Computed values

PBEsol on HSE06 geometries predicts that K on Ga's site in wurtzite GaN [P63mc] (charge -1, spin 1/2, about Cs symmetry, nucleus: Ga with 4 N at 1.94 to 1.98 Å, 4.95 Å from the atom with the most spin) (remark: the isotropic part lacks core polarization) has an isotropic hyperfine parameter a(⁶⁹Ga) of -5.48 MHz and a ⁶⁹Ga anisotropic hyperfine parameter b (A∥ = a + 2b) of -0.10 MHz.